Calculated properties

At the r²SCAN level, an In atom (bonded to 6 O; 3.70 Å from the defect) at an O vacancy (charge +2; the missing O was bonded to 3 In and 1 Ga; nearest metals In at 2.2 Å, In at 2.3 Å, Ga at 2.3 Å, In at 2.7 Å and In at 3.4 Å) in amorphous InGaZnO4 (cooled at 270 K/ps) (remark: not checked against measurements; a learned potential made the glass; the structure isn't a minimum in HSE06; without the cell's charged background, about 0.2 eV higher per unit of positive charge; with the core hole its sign may differ) shows an initial-state In 1s binding-energy shift (relative to its element's mean in the defect-free film) of 0.15 eV and an initial-state In 1s binding-energy shift (relative to the same atom without the defect) of 0.13 eV.